Tl2MoI2Cl4 (space group C2/m, #12) by r2SCAN+U+rVV10 => energy above hull 72 meV/atom, density 5.46 g/cm³, formation energy with spin-orbit coupling -0.902 eV/atom
Ba4NS (space group C2/m, #12) by r2SCAN+rVV10 => volume 39.3 Å³ per atom
Gd3GaS6 (space group Cmc2_1, #36) by DFT-r2SCAN => electron mass (along a) 1.1 m_e, electron mass (along c) 3.0 m_e, electron mass (along b) 3.1 m_e
Ti5NbSn2 (space group I4/mmm, #139) by DFT-r2SCAN => permittivity at 633 nm (ε1) -1.8, permittivity at 633 nm (ε2) 21
CaCu8In3 (space group R3m, #160) by DFT-r2SCAN => mean Bader charge (Ca) 1.31 e, mean Bader charge (Cu) -0.26 e, mean Bader charge (In) 0.26 e
Sc2GaS4 (space group Fd-3m, #227) by DFT-r2SCAN => states at the Fermi level per eV per atom of its element (Sc 3d) 0.66, states at the Fermi level per eV per atom of its element (Ga 4s) 0.17, states at the Fermi level per eV per atom of its element (Ga 4p) 0.091, states at the Fermi level per eV per atom of its element (S 3p) 0.037
Li2ZnGeBr6 (space group P1, #1) by r2SCAN+rVV10 => nearest neighbours (Zn–Br) 2.36 Å, nearest neighbours (Li–Br) 2.50 Å, nearest neighbours (Ge–Br) 2.57 Å
Ti2MoSn (space group Cmcm, #63) by DFT-r2SCAN => plasma frequency 2.01 eV, rms Fermi velocity 2.87 ×10⁵ m/s, resistivity times mean free path 36.7 ×10⁻¹⁶ Ω m², lowest plasma frequency 1.79 eV, highest plasma frequency 2.20 eV, resistivity times mean free path along best axis 31.1 ×10⁻¹⁶ Ω m²
LaP3O9·3H2O (space group P-6, #174) by DFT-r2SCAN => bulk over shear modulus 1.94, longitudinal sound speed 4.95 km/s, transverse sound speed 2.73 km/s, mean sound speed 3.05 km/s, Debye temperature 409 K, minimum lattice thermal conductivity 1.2 W/(m K)
BaN (space group C2/m, #12) by r2SCAN+rVV10 shifted to the HSE06 gap => refractive index at long wavelengths 2.84, electronic permittivity 8.09, refractive index at 589 nm 3.16, birefringence at long wavelengths 0.282, birefringence at 589 nm 0.597, onset of direct absorption at 1 per μm 1.32 eV
Pt3Zn (space group I4/mmm, #139) by DFT-r2SCAN => elastic constant (C11) 302 GPa, elastic constant (C12) 198 GPa, elastic constant (C13) 201 GPa, elastic constant (C33) 306 GPa, elastic constant (C44) 101 GPa, elastic constant (C66) 68.9 GPa
La2Pt3GaSi4 (space group P-4m2, #115) by DFT-r2SCAN => density 9.43 g/cm³
C4H2CdN2O2 (space group C2/c, #15) by r2SCAN+rVV10 => electron density of states mass 11 m_e, effective density of conduction states at 300 K 9.6e+20 per cm³, distance to the next conduction band 0.00 eV, hole mass 3.3 m_e, hole density of states mass 7.7 m_e, effective density of valence states at 300 K 5.4e+20 per cm³
Zr4ON (space group C2/c, #15) by DFT-r2SCAN => calculated band gap 0.00 eV
V2ICl5 (space group P1) by DFT-HSE06 => sizes of the largest moments within atomic spheres (V) 1.72 μB
HgCd2Te3 (space group Cc) by DFT-HSE06 => calculated band gap 1.01 eV